First-principles data

Crystal  Symmetry  Method  Mean Y Bader volume [Å^3]  Mean Sc Bader volume [Å^3]  Mean Hf Bader volume [Å^3]  Mean N Bader volume [Å^3]
YSc3Hf2N6  C2/m  r2SCAN  11.9  9.0  11.0  13.7